Crystal & Functional & Remark & Result \\
\hline
Pmmn Ag3Sn(001) on R-3m RbHoSe2(10-14) & r2SCAN+rVV10 with HSE06 band edges & this method failed a lab check: a barrier's change between two metals on one substrate; 4f levels left out & Φ$_{Bn}$ 0.91 eV; Φ$_{Bp}$ 1.65 eV \\
BaAg$_{5}$ (0001) contact on CoCr$_{2}$O$_{4}$ (111) & r2SCAN+rVV10 with HSE06 band edges & this method failed a lab check: a barrier's change between two metals on one substrate & Φ$_{Bn}$ 2.05 eV; Φ$_{Bp}$ 1.80 eV \\
CuAl$_{2}$ (110) contact on CaHI (001) & r2SCAN+rVV10 with HSE06 band edges & this method failed a lab check: a barrier's change between two metals on one substrate & Φ$_{Bn}$ 1.02 eV; Φ$_{Bp}$ 2.90 eV \\
In (101) coating on C (110) (diamond structure) & r2SCAN+rVV10 with HSE06 band edges & - & Φ$_{Bn}$ 4.00 eV \\
TiSb$_{2}$ (112) contact on CaSc$_{2}$O$_{4}$ (100) & r2SCAN+rVV10 with HSE06 band edges & this method failed a lab check: a barrier's change between two metals on one substrate & Φ$_{Bn}$ 2.11 eV; Φ$_{Bp}$ 3.09 eV \\
Si (111) covered by Ta$_{2}$Si, with interfacial Er & r2SCAN with HSE06 band edges & this method failed its lab check; 4f levels left out & Φ$_{Bn}$ 0.33 eV; Φ$_{Bp}$ 0.79 eV \\
Ir (111) contact on hexagonal MoS$_{2}$ (0001) & r2SCAN+rVV10 with HSE06 band edges & this method failed a lab check: a barrier's change between two metals on one substrate & Φ$_{Bn}$ 0.66 eV; Φ$_{Bp}$ 0.78 eV \\
β-Ga$_{2}$O$_{3}$ (100) covered by CuTe & r2SCAN with HSE06 band edges & this method failed its lab check & Φ$_{Bn}$ 1.41 eV; Φ$_{Bp}$ 2.78 eV \\
InGaSb$_{2}$–a-Ta$_{0.7}$P$_{0.3}$O$_{2.5}$ interface & r2SCAN with hybrid band edges & a learned potential made the glass; this method failed its lab check & conduction band discontinuity (Ta$_{0.7}$P$_{0.3}$O$_{2.5}$ relative to InGaSb$_{2}$) 1.949 eV; valence band discontinuity (hole barrier) 4.01 eV \\
P6/mmm MgB2(0001) on Pmn21 Cu2HgSiS4(010) & r2SCAN+rVV10 with HSE06 band edges & this method failed a lab check: a barrier's change between two metals on one substrate & Φ$_{Bn}$ 0.36 eV; Φ$_{Bp}$ 1.28 eV \\
ZnO (10$\bar{1}$0) covered by TiC & r2SCAN with HSE06 band edges & this method failed its lab check & Φ$_{Bn}$ -0.36 eV; Φ$_{Bp}$ 2.86 eV \\
AlGaN$_{2}$ (0001) covered by In & r2SCAN with HSE06 band edges & this method failed its lab check & Φ$_{Bn}$ 1.53 eV; Φ$_{Bp}$ 2.66 eV \\